| Compound | Case | Method | Remark | Result |
|---|---|---|---|---|
| Cr-substituted polar orthorhombic HfO2 with Cr on 18.8% of cation sites and 4.69% of the O sites vacant to compensate it | stress-free, one quasi-random Hf26Cr6O61 cell, single domain, axis 1 the long one and 3 along the polarization as counted from fluorite | DFT (r2SCAN) | not checked against measurements | d33,f (clamped film, along c) -6.63 pm/V |
| wurtzite AlN doped with 33.3% Y on the cation sites | (0001) film at +2% biaxial strain, one quasi-random Al32Y16N48 cell, single domain | DFT-LDA | the same calculation in r2SCAN+rVV10 missed its lab check | effective piezoelectric coefficient d33,f of a clamped film along the film normal 13.21 pm/V |
| wurtzite Al0.75Sc0.25N doped with 16.7% Ga on the cation sites | (0001) film at +2% biaxial strain, one quasi-random Al28Sc12Ga8N48 cell, single domain | DFT (PBEsol) | the same calculation in r2SCAN+rVV10 missed its lab check | effective piezoelectric coefficient d33,f of a clamped film along the film normal 14.30 pm/V |
| wurtzite GaN doped with 25% Sc on the cation sites | (0001) film at -1% biaxial strain, one quasi-random Ga36Sc12N48 cell, single domain | DFT (PBEsol) | the same calculation in r2SCAN+rVV10 missed its lab check | effective piezoelectric coefficient d33,f of a clamped film along the film normal 4.29 pm/V |
| wurtzite GaN with B on 4.17% of the cation sites | (0001) film at 0% biaxial strain, one quasi-random Ga46B2N48 cell, single domain | DFT-LDA | the same calculation in r2SCAN+rVV10 missed its lab check | effective piezoelectric coefficient d33,f of a clamped film along the film normal 1.85 pm/V |
| polar orthorhombic (Pca21) ZrO2 with Sr on 3.12% of the cation sites and compensating vacancies on 1.56% of the O sites | (001) film at +1% biaxial strain, one quasi-random Zr31SrO63 cell, single domain, axis 1 the long one and 3 along the polarization as counted from fluorite | DFT (PBEsol) | not checked against measurements | effective piezoelectric coefficient d33,f of a clamped film along the film normal -5.31 pm/V |
| AlN (wurtzite), Mg content 25% and Ta content 12.5% of cation sites | (0001) film at +3% biaxial strain, one quasi-random Al30Mg12Ta6N48 cell, single domain | DFT-LDA | the same calculation in r2SCAN+rVV10 missed its lab check; functionals disagree widely | effective piezoelectric coefficient d33,f of a clamped film along the film normal 45.58 pm/V |
| Sc-substituted polar orthorhombic Hf0.5Zr0.5O2 with Sc on 6.25% of cation sites and 1.56% of the O sites vacant to compensate it | (111) film at +2% biaxial strain, one quasi-random Hf15Zr15Sc2O63 cell, single domain, axis 1 the long one and 3 along the polarization as counted from fluorite | DFT (r2SCAN) | not checked against measurements | effective piezoelectric coefficient d33,f of a clamped film along the film normal 0.20 pm/V |
| wurtzite Al0.67Sc0.33N doped with 16.7% Ga on the cation sites | (0001) film at +2% biaxial strain, one quasi-random Al24Sc16Ga8N48 cell, single domain | r2SCAN+rVV10 | this method missed its lab check | effective piezoelectric coefficient d33,f of a clamped film along the film normal 17.61 pm/V |
| wurtzite Al0.75Sc0.25N with Y on 16.7% of the cation sites | (0001) film at +3% biaxial strain, one quasi-random Al28Sc12Y8N48 cell, single domain | DFT (r2SCAN) | the same calculation in r2SCAN+rVV10 missed its lab check | effective piezoelectric coefficient d33,f of a clamped film along the film normal 21.13 pm/V |
| La-substituted polar orthorhombic HfO2 with La on 6.25% of cation sites and 1.56% of the O sites vacant to compensate it | (111) film at -2% biaxial strain, one quasi-random Hf30La2O63 cell, single domain, axis 1 the long one and 3 along the polarization as counted from fluorite | DFT-LDA | not checked against measurements | effective piezoelectric coefficient d33,f of a clamped film along the film normal -4.19 pm/V |
| polar orthorhombic (Pca21) Hf0.5Zr0.5O2 | (111) film at 0% biaxial strain, one quasi-random Hf16Zr16O64 cell, single domain, axis 1 the long one and 3 along the polarization as counted from fluorite | r2SCAN+rVV10 | not checked against measurements | effective piezoelectric coefficient d33,f of a clamped film along the film normal -2.18 pm/V |
| AlN (wurtzite), Mg content 16.7% and Ti content 16.7% of cation sites | (0001) film at 0% biaxial strain, one quasi-random Al32Mg8Ti8N48 cell, single domain | DFT (PBEsol) | the same calculation in r2SCAN+rVV10 missed its lab check | effective piezoelectric coefficient d33,f of a clamped film along the film normal 8.44 pm/V |
| Sr-substituted polar orthorhombic HfO2 with Sr on 3.12% of cation sites and 1.56% of the O sites vacant to compensate it | (111) film at -1% biaxial strain, one quasi-random Hf31SrO63 cell, single domain, axis 1 the long one and 3 along the polarization as counted from fluorite | DFT (PBEsol) | not checked against measurements | effective piezoelectric coefficient d33,f of a clamped film along the film normal -2.81 pm/V |
| wurtzite AlN with Mg on 16.7% of the cation sites and Si on 16.7% of the cation sites | (0001) film at +1% biaxial strain, one quasi-random Al32Mg8Si8N48 cell, single domain | DFT (r2SCAN) | the same calculation in r2SCAN+rVV10 missed its lab check | effective piezoelectric coefficient d33,f of a clamped film along the film normal 4.95 pm/V |
| AlN (wurtzite), Ca content 8.33% and Ti content 8.33% of cation sites | (0001) film at 0% biaxial strain, one quasi-random Al40Ca4Ti4N48 cell, single domain | DFT (PBEsol) | the same calculation in r2SCAN+rVV10 missed its lab check | effective piezoelectric coefficient d33,f of a clamped film along the film normal 6.57 pm/V |
| polar Pca2₁ HfO2 with anion-site N at 3.12% and charge-compensating O vacancies at 1.56% of the O sites | (111) film at +2% biaxial strain, Hf32O61N2 cell, single domain, axis 1 the long one and 3 along the polarization as counted from fluorite | DFT-LDA | not checked against measurements | effective piezoelectric coefficient d33,f of a clamped film along the film normal -0.09 pm/V |
| polar orthorhombic (Pca21) Hf0.5Zr0.5O2 with Y on 6.25% of the cation sites and compensating vacancies on 1.56% of the O sites | (001) film at -3% biaxial strain, one quasi-random Hf15Zr15Y2O63 cell, single domain, axis 1 the long one and 3 along the polarization as counted from fluorite | DFT (r2SCAN) | not checked against measurements; functionals disagree widely | effective piezoelectric coefficient d33,f of a clamped film along the film normal -0.95 pm/V |
| polar orthorhombic (Pca21) HfO2 with Si on 6.25% of the cation sites | (001) film at +1% biaxial strain, one quasi-random Hf30Si2O64 cell, single domain, axis 1 the long one and 3 along the polarization as counted from fluorite | DFT (PBEsol) | not checked against measurements; the polar phase is strongly distorted | effective piezoelectric coefficient d33,f of a clamped film along the film normal -5.16 pm/V |
| AlN (wurtzite), Ca content 8.33% and Hf content 8.33% of cation sites | (0001) film at 0% biaxial strain, one quasi-random Al40Ca4Hf4N48 cell, single domain | DFT (r2SCAN) | the same calculation in r2SCAN+rVV10 missed its lab check | effective piezoelectric coefficient d33,f of a clamped film along the film normal 5.77 pm/V |
| wurtzite AlN with La on 16.7% of the cation sites | (0001) film at +2% biaxial strain, one quasi-random Al40La8N48 cell, single domain | DFT (PBEsol) | the same calculation in r2SCAN+rVV10 missed its lab check | effective piezoelectric coefficient d33,f of a clamped film along the film normal 6.62 pm/V |
| wurtzite Al0.67Sc0.33N doped with 8.33% B on the cation sites | (0001) film at +1% biaxial strain, one quasi-random Al28Sc16B4N48 cell, single domain | DFT (r2SCAN) | the same calculation in r2SCAN+rVV10 missed its lab check | effective piezoelectric coefficient d33,f of a clamped film along the film normal 13.33 pm/V |
| AlN (wurtzite), Zn content 8.33% and Zr content 8.33% of cation sites | (0001) film at 0% biaxial strain, one quasi-random Al40Zn4Zr4N48 cell, single domain | DFT-LDA | the same calculation in r2SCAN+rVV10 missed its lab check | effective piezoelectric coefficient d33,f of a clamped film along the film normal 6.28 pm/V |
| wurtzite GaN doped with 41.7% Sc on the cation sites | (0001) film at +2% biaxial strain, one quasi-random Ga28Sc20N48 cell, single domain | DFT-LDA | the same calculation in r2SCAN+rVV10 missed its lab check | effective piezoelectric coefficient d33,f of a clamped film along the film normal 21.36 pm/V |